SevenNet-0 (machine-learned potential) predicts that ordered Hg0.5Zn0.5F2 (space group Cmmm, No. 65) has a lowest ω_opt(Γ) (< 0 if imaginary) of 27.76 cm⁻¹.
SevenNet-l3i5+D3(BJ) (machine-learned potential) gives Li2HfN2 (space group P-3m1, No. 164) a lowest ω_opt(Γ) (< 0 if imaginary) of 246.0 cm⁻¹.
PBEsol predicts that MgZnO2 (space group P4mm) (+1.5% uniaxial strain along [001], other dimensions held) has a lowest ω_opt(Γ) (< 0 if imaginary) of 97.91 cm⁻¹, a relative permittivity ε_r (electronic contribution, averaged over directions) of 4.249, a directionally averaged long-wavelength refractive index of 2.061 and a n_e − n_o of -0.025.
PBE gives wurtzite AlP a lowest ω_opt(Γ) (< 0 if imaginary) of 105.3 cm⁻¹ and a relative permittivity ε_r (electronic contribution, averaged over directions) of 8.203. When AlP (cubic, F-43m) is measured, the electronic permittivity is 7.4.
vdW-DF-cx gives a sheet of MgI2 a lowest ω_opt(Γ) (< 0 if imaginary) of 62.50 cm⁻¹.
PBEsol gives NaLi2F3 (space group Immm, No. 71) (6 GPa) a lowest ω_opt(Γ) (< 0 if imaginary) of 87.20 cm⁻¹ and a relative permittivity ε_r (electronic contribution, averaged over directions) of 2.031.
PBE predicts that ordered In0.5Al0.5P0.5Sb0.5 (space group Pmm2, No. 25) ([010]–[100] shear strain: +1.5%) has a lowest ω_opt(Γ) (< 0 if imaginary) of 65.39 cm⁻¹.
MACE-MPA-0 (machine-learned potential) predicts that Zr2Ir3Pt3B2 (space group P4mm, No. 99) (remark: doubtful: it relaxed to a cell whose proportions differ from the given one's by over 8%) has a lowest ω_opt(Γ) (< 0 if imaginary) of 32.90 cm⁻¹.
SCC-DFTB (tight binding) predicts that hexagonal diamond Si (space group P6_3/mmc, No. 194) ((0001) in-plane biaxial strain of +1.2%) has a lowest ω_opt(Γ) (< 0 if imaginary) of 126.3 cm⁻¹.
PBEsol predicts that PtPdSi2 (space group P2_1/m, No. 11) ((010) in-plane biaxial strain of -2%) has a lowest ω_opt(Γ) (< 0 if imaginary) of 61.11 cm⁻¹.
PBE gives LiBaAs (space group P-6m2, No. 187) ((0001) in-plane biaxial strain of +2.4%) a lowest ω_opt(Γ) (< 0 if imaginary) of 69.28 cm⁻¹.
PET-OMat-S (machine-learned potential) gives NbP (space group P-6m2, No. 187) a lowest ω_opt(Γ) (< 0 if imaginary) of 340.6 cm⁻¹.
MEAM (force field) gives L10 PtNi (space group P4/mmm) (at 8 GPa) a lowest ω_opt(Γ) (< 0 if imaginary) of 198.4 cm⁻¹.
PET-OMat-S (machine-learned potential) gives 2H-CuAlO2 (space group P63/mmc) a lowest ω_opt(Γ) (< 0 if imaginary) of 70.70 cm⁻¹.
PBEsol predicts that ScAlN2 (space group C2/m) (-1.6% biaxial strain in the (010) plane) has a lowest ω_opt(Γ) (< 0 if imaginary) of 239.4 cm⁻¹ and a relative permittivity ε_r (electronic contribution, averaged over directions) of 8.071.
PBE gives LiGaSSe (space group I212121) a lowest ω_opt(Γ) (< 0 if imaginary) of 86.17 cm⁻¹.
SevenNet-0+D3(BJ) (machine-learned potential) predicts that Y2ScInN4 (space group R3m) has a lowest ω_opt(Γ) (< 0 if imaginary) of 90.28 cm⁻¹.
r2SCAN predicts that a sheet of InGaS2 (+2% biaxial strain in its plane) has a lowest ω_opt(Γ) (< 0 if imaginary) of 57.01 cm⁻¹.
PET-OMat-S (machine-learned potential) gives NaFeHf2O6 (space group I-42m, No. 121) (remark: not the ground state) a lowest ω_opt(Γ) (< 0 if imaginary) of -236.1 cm⁻¹.
PET-MAD-S 1.6 (machine-learned potential) gives HfO2 (space group P4_2/nmc, No. 137) a lowest ω_opt(Γ) (< 0 if imaginary) of 55.31 cm⁻¹.
PBE+D3(BJ) predicts that cinnabar-type HgSe ((0001) in-plane biaxial strain of +2.25%, no out-of-plane cell relaxation) has a lowest ω_opt(Γ) (< 0 if imaginary) of 27.42 cm⁻¹.
PBEsol gives CdTiO3 (space group R3c, No. 161) (using the ZnTiO3 cell parameters) a lowest ω_opt(Γ) (< 0 if imaginary) of 96.86 cm⁻¹.
PBEsol predicts that La2ScAlO6 (space group P4/mmm, No. 123) has a lowest ω_opt(Γ) (< 0 if imaginary) of -130.2 cm⁻¹.
revPBE predicts that MnSe (space group P6_3/mmc, No. 194) (4 GPa) (remark: not the ground state; doubtful: it relaxed to a cell whose proportions differ from the given one's by over 8%) has a lowest ω_opt(Γ) (< 0 if imaginary) of 125.6 cm⁻¹.